Au2PdLa (Pmmn) by DFT-r2SCAN -> average partial charge on lanthanum by Bader partitioning 1.61 e, average partial charge on palladium by Bader partitioning -0.44 e, average partial charge on gold by Bader partitioning -0.58 e
PaSr3O6 (R-3) by DFT-r2SCAN -> average partial charge on strontium by Bader partitioning 1.61 e, average partial charge on protactinium by Bader partitioning 2.90 e, average partial charge on oxygen by Bader partitioning -1.29 e
Ba3Pd2Zn4 (C2/m) by DFT-r2SCAN -> average partial charge on barium by Bader partitioning 1.14 e, average partial charge on palladium by Bader partitioning -1.04 e, average partial charge on zinc by Bader partitioning -0.34 e
SnFe8Ti3 (R3m) by DFT-r2SCAN -> average partial charge on titanium by Bader partitioning 1.28 e, average partial charge on iron by Bader partitioning -0.46 e, average partial charge on tin by Bader partitioning -0.20 e
Sr2Rh2Sn3 (C2/m) by DFT-r2SCAN -> average partial charge on strontium by Bader partitioning 1.34 e, average partial charge on rhodium by Bader partitioning -1.09 e, average partial charge on tin by Bader partitioning -0.17 e
potassium nonachlorodimolybdate(III) (P63/m) by r2SCAN+U+rVV10 -> average partial charge on potassium by Bader partitioning 0.89 e, average partial charge on molybdenum by Bader partitioning 1.70 e, average partial charge on chlorine by Bader partitioning -0.67 e
Ra2NpO10P2 (C2/m) by r2SCAN+U -> average partial charge on radium by Bader partitioning 1.74 e, average partial charge on neptunium by Bader partitioning 2.92 e, average partial charge on phosphorus by Bader partitioning 3.85 e, average partial charge on oxygen by Bader partitioning -1.41 e
CoCeH6 (R-3m) by DFT-r2SCAN -> average partial charge on cerium by Bader partitioning 1.97 e, average partial charge on cobalt by Bader partitioning 0.35 e, average partial charge on hydrogen by Bader partitioning -0.39 e
CrVSe4 (P2/m) by r2SCAN+rVV10 -> average partial charge on chromium by Bader partitioning 1.19 e, average partial charge on vanadium by Bader partitioning 1.42 e, average partial charge on selenium by Bader partitioning -0.65 e
FeCa5O6 (C2/m) by r2SCAN+U -> average partial charge on calcium by Bader partitioning 1.52 e, average partial charge on iron by Bader partitioning 1.37 e, average partial charge on oxygen by Bader partitioning -1.50 e
C22H14Cl2O (Pc) by r2SCAN+rVV10 -> average partial charge on carbon by Bader partitioning 0.03 e, average partial charge on hydrogen by Bader partitioning 0.07 e, average partial charge on oxygen by Bader partitioning -1.01 e, average partial charge on chlorine by Bader partitioning -0.27 e
MnNiP (P21/m) by DFT-r2SCAN -> average partial charge on manganese by Bader partitioning 0.93 e, average partial charge on nickel by Bader partitioning -0.01 e, average partial charge on phosphorus by Bader partitioning -0.92 e